Calculated properties

r²SCAN+rVV10 gives Cs2CdH4 [I4/mmm] a calculated least direct gap of 2.50 eV. r2SCAN predicts that Zr3Nb2AlSn3 [P63/mcm] has a density of 7.68 g/cm³, an energy above competing phases of -13 meV/atom, a cohesive energy of 5.35 eV/atom and a states at Fermi level of 0.30 per eV per atom. r2SCAN gives Sr3Al2Ge2 [Immm] an energy of formation of -0.60 eV per atom. Measurements on NaI (rock salt, Fm-3m) find a band gap of 5.9 eV (mostly low-temperature values). G0W0 from r²SCAN gives NaI [P63/mmc] a least direct gap by G0W0 from r2SCAN of 6.15 eV and an excess of the least direct gap over the band gap by G0W0 from r2SCAN of 0.00 eV. r2SCAN predicts that BaNb2O4 [Pbcm] has a hole mass in the heaviest direction of 0.63 mₑ, a holes' distance to the next band at their edge of 0.56 eV, an electrons' least distance to the next band, among the states near their edge of 0.00 eV, a holes' least distance to the next band, among the states near their edge of 0.37 eV, a distance from the electrons' edge to the other spin's of 0.00 eV and a distance from the holes' edge to the other spin's of 0.00 eV. HSE06 gives KInO2 [Fd-3m] a calculated least direct gap of 3.53 eV. HSE06 gives CsClF2 [P63/mmc] a net moment of 0.00 μB per atom. r2SCAN gives Ba4MoO4(PO4)2 [P-3m1] a volume of 15.6 Å³ per atom. r²SCAN+D4 gives Ag2ZrBr6 [R-3] a volume of 29.0 Å³ per atom. r2SCAN predicts that Mg5CuSn3 [P3m1] has a ratio of the second-greatest to the greatest of the three principal plasma energies of 1. HSE06 predicts that BaAuAs [Cmcm] has a calculated band gap of 0.28 eV. r2SCAN gives Tc2Al2Ge [P-3m1] a volume of 16.2 Å³ per atom. r²SCAN with spin-orbit coupling, by independent particles and with the shift to HSE06's gap, where absorption reaches 1 per μm predicts that NaAsTe2 [P21] (gap: HSE06, wavelength: 1550, thickness: 500) (remark: by direct transitions alone, 0.20 eV above the indirect gap) has a photon energy at which absorption reaches 1 per μm with spin-orbit coupling of 1.48 eV. HSE06 gives Ga4As3SCl [Pmn21] a calculated least direct gap of 1.51 eV. a learned potential, harmonic, on a structure that the potential relaxed and DFT didn't gives PdH [F-43m] a lowest optical phonon at Γ (negative if imaginary) by a learned potential of 958 cm⁻¹, a highest phonon at Γ without the LO shift by a learned potential of 958 cm⁻¹, a lowest phonon among the waves that double the cell (negative if imaginary) by a learned potential of 77 cm⁻¹, a most imaginary phonon (negative, or 0 if there is none) by a learned potential of 0 cm⁻¹, a top of the phonon spectrum by a learned potential of 1153 cm⁻¹ and a mean phonon frequency by a learned potential of 551 cm⁻¹. HSE06 gives Ba(N3)2 [I4/mmm] a net moment of 0.00 μB per atom.